CoRuHfSc(110) in P4mm, 8.9 Å film by GGA-PBEsol => net spin moment 0.00 μ_B/atom
VRbN₂ in Fd-3m, P dopant on a N site, 1 in 16 by HSE06 (remark: doubtful: the cell's symmetry or starting geometry may have kept it from a lower structure) => substitution energy E_sub 1.51 eV
Zr3S4Te2 in P3m1, neutral Zr vacancy (site 3 of 3), 36-atom cell, from the pure elements by HSE06+D3(BJ) (remark: doubtful: it includes the strain energy of another functional's geometry) => defect formation energy 5.54 eV
In₂La₆C in Fm-3m, neutral native In interstitial, 36-atom cell, from the pure elements by r²SCAN (remark: doubtful) => defect formation energy 0.45 eV